First-principles data

Compound	Case	Functional	Remark	Distance from the film's outermost cations to the electrode's first plane [Å]	Buckling of the electrode's first plane [Å]	Bader charge of the nearer half of the electrode [e/nm²]	Mean Bader charge of the film's outermost O [e]	Greatest height of the film's O beyond its outermost cations [Å]
(001)-oriented ferroelectric PbTiO<sub>3</sub> film (P4mm) sandwiched between short-circuited rhodium-terminated RhAl(001) electrodes	16 cation planes thick, ending in TiO2 below and PbO above, CsCl-type RhAl strained to fit the film, abrupt single-domain model, polarized away from the top interface, at the interface that the polarization points toward	r²SCAN+rVV10	not checked against measurements; the electrode is strained by up to 7.8%	1.92	0.01	-0.54	-1.20	-0.23
a shorted capacitor of monoclinic (P21/c) ZrO2 (001) between W(110) electrodes	8 cation planes thick, clamped to the polar phase's lattice, twofold axis a along the polar phase's long axis, bcc W strained to fit the film, abrupt single-domain model, at the wider of its two interfaces	r²SCAN+rVV10	not checked against measurements; the film reconstructed here	2.62	0.47	1.91	-1.26	1.27
P4mm BaTiO<sub>3</sub>(001) ferroelectric capacitor with SrO-terminated SrMoO<sub>3</sub>(001) top and bottom electrodes in short circuit	17 cation planes thick, ending in TiO2, cubic perovskite SrMoO3 strained to fit the film, abrupt single-domain model, at the interface that the polarization points toward	r²SCAN+rVV10	not checked against measurements	1.88	0.05	1.50	-1.32	0.01
shorted Hf<sub>0.5</sub>Zr<sub>0.5</sub>O<sub>2</sub> FeCAP (Pca21 phase, (001) orientation) with TaN(110) on both sides	8 cation planes thick, ordered alloy, rock-salt TaN strained to fit the film, abrupt single-domain model, polarization counted from cubic fluorite, at the interface that the polarization points away from	r²SCAN+rVV10	not checked against measurements; the film reconstructed here	2.49	0.64	2.21	-1.33	1.31